First-principles data

| Formula | System | Functional | Remark | Result |
|---|---|---|---|---|
| clean Co(0001) | surface Co atom (bonded to H and 9 Co, and to Si of the adsorbate; 0.1 Å above the adsorbate-free surface's top heavy atom; one of 3 alike) beside reacted SiH3(NiPr2) (split into C6H15NSi (on Co) and 2 × H (on Co)), coverage = 1.19/nm2 | RPBE ΔSCF on r2SCAN+rVV10 geometries | its lab check passed, but had no case like this; other products may be lower; about the mean of a spin-split line | Co 2p3/2 binding energy shift relative to the substrate peak 0.00 eV |
| Si-terminated bare CoSi2(111) surface (outermost trilayer Si-Co-Si) | surface Co atom (bonded to 7 Si, and to S of the adsorbate; 0.3 Å below the adsorbate-free surface's top heavy atom) beside intact adsorbed BuSH, coverage = 0.91/nm2 | r2SCAN ΔSCF on r2SCAN+rVV10 geometries | its lab check passed, but had no case like this | Co 2p3/2 binding energy shift relative to the substrate peak -0.15 eV; initial-state term of ΔEB(Co 2p3/2) relative to the substrate line 0.04 eV; final-state term of ΔEB(Co 2p3/2) relative to the substrate peak -0.19 eV |